DFT (r2SCAN) run on palladium at the asymmetric Σ9 (111)/(-1-15)[1-10] tilt boundary in face-centered cubic copper, solute swapped for a Cu atom 1.2 Å from the plane of the boundary, one per 1.00 nm² of boundary area (remark: this method missed its lab check) finished: segregation energy from a substitutional site in bulk Cu (negative if bound) = -0.19 eV